Simulation summary

We ran r2SCAN on the (010) surface of Tb2MgNi2Cd2 [Cmmm] (remark: on the Cd side of (010), next to Cd and Tb) and found that its adsorption energy ΔE_ads of H2 dissociated into neighboring fragments, calculated with r2SCAN is -0.64 eV and its energy of the H2 dissociation transition state with the r2SCAN functional is 0.42 eV.

When the (130) surface of Zr3GeN [Cmcm] is calculated with r2SCAN (remark: on (130), next to Ge and Zr), the adsorption energy ΔE_ads of H2 dissociated into neighboring fragments, calculated with r2SCAN is -1.45 eV.